HSE06-D3(BJ)//r2SCAN+rVV10 predicts that bis(ethylcyclopentadienyl)ruthenium adsorbed on a full inhibitor layer of dichlorodimethylsilane (bound by SiMe2Cl2 + H* → SiC2H6Cl* + HCl; 2.8 per nm²) on a-SiO2 (4.1 OH/nm²) (1.45 nm² supercell) (remark: not checked against measurements; one patch of a glass that a learned potential made; the slab has a lower form) has a non-dissociative adsorption energy (negative if bound) of -0.68 eV.

rev-vdW-DF2//r2SCAN+rVV10 gives (1-ethyl-1,4-cyclohexadiene)(ethylbenzene)ruthenium adsorbed on a full inhibitor layer of butanal (bound by butanal → C4H7O* + ½ H2; 3.8 per nm²) on Ru (0001), bare (1.57 nm² supercell) (remark: not checked against measurements) a non-dissociative adsorption energy (negative if bound) of -0.78 eV.

HSE06-D3(BJ)//r2SCAN+rVV10 predicts that Si2H6 adsorbed on amorphous Al2O3 with 7.2 OH per nm² (1.11 nm² cell) (remark: not checked against measurements; includes a surface proton's move; one patch of a glass that a learned potential made; the slab has a lower form) has a non-dissociative adsorption energy (negative if bound) of -0.77 eV.

RPBE//r2SCAN+rVV10 gives MoCl5 adsorbed on bare Co(0001) (0.84 nm² cell) (remark: not checked against measurements; the adsorbed molecule has a nearly broken bond) a non-dissociative adsorption energy (negative if bound) of -1.77 eV.

r2SCAN+rVV10 gives MoO2Cl2 adsorbed on a full inhibitor layer of 1,2-ethanedithiol (bound by ethanedithiol + NH2* → C2H5S2* + NH3; 3.4 per nm²), less one molecule per cell, on a-Si3N4 with 4.3 NH2/nm² and 4.3 NH/nm² (1.16 nm² supercell) (remark: not checked against measurements; one patch of a glass that a learned potential made; the reference layer relaxed to a lower form; the slab has a lower form) a non-dissociative adsorption energy (negative if bound) of -0.84 eV.

r2SCAN+rVV10 gives bis(ethylcyclopentadienyl)ruthenium adsorbed on a full inhibitor layer of acetic acid (bound by AcOH → C2H3O2* + ½ H2; 6.7 per nm²), less one molecule per cell, on Cu (111), bare (1.48 nm² supercell) (remark: not checked against measurements) a non-dissociative adsorption energy (negative if bound) of -0.74 eV.

r2SCAN+rVV10 gives (2,4-dimethylpentadienyl)(ethylcyclopentadienyl)ruthenium adsorbed on pristine (100) surface of TiN (1.16 nm² supercell) (remark: not checked against measurements) a non-dissociative adsorption energy (negative if bound) of -1.18 eV.

optB88-vdW//r2SCAN+rVV10 predicts that HfCl4 adsorbed on a full inhibitor layer of 1-hexyne (bound by BuCCH → C6H9* + ½ H2; 5.4 per nm²), less one molecule per cell, on W (110), bare (1.48 nm² supercell) (remark: not checked against measurements) has a non-dissociative adsorption energy (negative if bound) of -0.50 eV.

rev-vdW-DF2//r2SCAN+rVV10 predicts that HfCl4 adsorbed on a full inhibitor layer of bis(dimethylamino)dimethylsilane (bound by SiMe2(NMe2)2 + H* → SiC4H12N* + C2H7N; 1.7 per nm²), less one molecule per cell, on a-HfO2 (6.7 OH/nm²) (1.19 nm² supercell) (remark: not checked against measurements; one patch of a glass that a learned potential made) has a non-dissociative adsorption energy (negative if bound) of -1.78 eV.

optB88-vdW//r2SCAN+rVV10 gives MoCl5 adsorbed on a full inhibitor layer of CF3COOH (bound by CF3COOH → C2OF3* + O* + ½ H2; 3.9 per nm²), less one molecule per cell, on Mo (110), bare (1.54 nm² supercell) (remark: not checked against measurements; the inhibitors move aside, over an unknown barrier) a non-dissociative adsorption energy (negative if bound) of -1.78 eV.

r2SCAN+rVV10 predicts that MoO2Cl2 adsorbed on a full inhibitor layer of butanethiol (bound by BuSH + OH* → C4H9S* + H2O; 3.1 per nm²) on a-Ta2O5 (4.7 OH/nm²) (1.27 nm² supercell) (remark: not checked against measurements; includes a rearrangement of the surface; one patch of a glass that a learned potential made; the slab has a lower form) has a non-dissociative adsorption energy (negative if bound) of -0.99 eV.

HSE06-D3(BJ)//r2SCAN+rVV10 gives bis(ethylcyclopentadienyl)ruthenium adsorbed on a full inhibitor layer of pyridine (bound by pyridine + H* → C5H6N*; 1.4 per nm²), less one molecule per cell, on a-TiO2 (4.1 OH/nm²) (1.46 nm² supercell) (remark: not checked against measurements; one patch of a glass that a learned potential made) a non-dissociative adsorption energy (negative if bound) of -1.13 eV.